Fm-3m Cu(100) on Pnma CaTiO3(010)
functional: r2SCAN+rVV10 with HSE06 band edges
remark: this method failed a lab check: a barrier's change between two metals on one substrate
Schottky barrier to the conduction band: 0.374 eV
Schottky barrier to the valence band: 3.55 eV

GaMn gate electrode on a-ZrO2
functional: r2SCAN with HSE06 band edges
remark: a learned potential made the glass; doubtful
Schottky barrier to the valence band: 3.89 eV

iron (110)/tantalum hemicarbide (01−12) interface
functional: r2SCAN+rVV10
W_sep: 3.25 J/m²
adhesion work (no more than twice the surface energy of the metal): 3.25 J/m²
Young contact angle θ_Y: 81.6 degrees
film–substrate separation: 1.73 Å

Pm-3m RuAl(100) on Fm-3m Cu(111), fit 2
functional: r2SCAN+rVV10
W_sep: 4.01 J/m²
minimum interfacial distance: 2.49 Å
junction contact potential: -0.614 eV

I-42d CuInS2(110) on P21/m HfSe3(001)
functional: r2SCAN+rVV10
W_sep: 0.394 J/m²
minimum interfacial distance: 2.86 Å
interfacial dipole energy: -0.108 eV

P63/mmc WSe2(0001) on P63/mmc BaAgSb(0001)
functional: r2SCAN+rVV10 with HSE06 band edges
ΔE_v (WSe2 relative to BaAgSb): -1.35 eV
ΔE_c (WSe2 relative to BaAgSb): -0.285 eV

Ni3Sn4 (001) on palladium diselenide (001)
functional: r2SCAN+rVV10 with HSE06 band edges
remark: this method failed a lab check: a barrier's change between two metals on one substrate
Schottky barrier to the valence band: 0.332 eV

aluminum (100) on InGaAs2 (100) [zincblende (110)], coincidence cell 3
functional: r2SCAN+rVV10 with HSE06 band edges
remark: this method failed a lab check: a barrier's change between two metals on one substrate
Schottky barrier to the conduction band: -0.238 eV
Schottky barrier to the valence band: 0.797 eV

cesium chloride (110) on thallium monoselenide (110)
functional: r2SCAN+rVV10
W_sep: 0.300 J/m²
minimum interfacial distance: 3.10 Å
interfacial dipole energy: -0.863 eV

Fm-3m Pt(110) on Fd-3m ZnAl2O4(110)
functional: r2SCAN+rVV10
remark: this method failed a lab check: work of separation
W_sep: 1.50 J/m²

hexagonal carbon (0001) on distrontium silicide (001)
functional: r2SCAN+rVV10 with HSE06 band edges
remark: this method failed a lab check: a barrier's change between two metals on one substrate
Schottky barrier to the conduction band: 0.645 eV
Schottky barrier to the valence band: 0.147 eV

cubic cadmium sulfide (100)/Cs2Se3 (010) interface
functional: r2SCAN+rVV10 with HSE06 band edges
ΔE_v (CdS relative to Cs2Se3): 0.0227 eV
ΔE_c (CdS relative to Cs2Se3): 0.495 eV